Computed values

PET-OMat-S (machine-learned potential) run on Ca3S2Se [P-6m2] finished: elastic tensor component C44 = 28.66 GPa, Poisson's ratio from the Hill-averaged bulk and shear moduli = 0.249, isotropic aggregate VP = 5.670 km/s, S-wave velocity of the polycrystalline material = 3.277 km/s, Debye temperature from elastic wave velocities = 372.6 K
DFT (PBE) run on Ta3CN2 [P-6m2] finished: near-Fermi-level density of states (DOS, window half-width ≈ 0.4 eV) = 0.401 states/eV per atom
DFT (PBEsol) run on NbZrN2 [P-6m2], (11-20) surface, 4.6 Å film finished: ⟨dNN⟩ = 2.038 Å, film thickness t from the outermost nuclear positions = 2.977 Å, smallest interatomic separation = 1.975 Å
LAK run on Si3Sn(11-20) slab [P3m1], 8.0 Å film, hydrogen-capped finished: E_vac − E_VBM = 4.96 eV
SevenNet-l3i5 (machine-learned potential) run on Ge2N4Sn(010) slab [P21/m], 4.8 Å film finished: surface energy per unit area = 1.71 J m-2
DFT (PBEsol) run on cubic AlF3 finished: electron effective mass = 0.54 m₀
r2SCAN meta-GGA run on N3NbTa2 [P3], neutral niobium vacancy defect (Vac_{Nb}) (6-fold site), 36-atom cell, from the pure elements finished: formation energy E_f = 4.01 eV
DFT (PBEsol) run on Al3InN4 [P-43m] finished: S-wave velocity of the polycrystalline material = 4.608 km/s, Debye temperature from elastic wave velocities = 675.3 K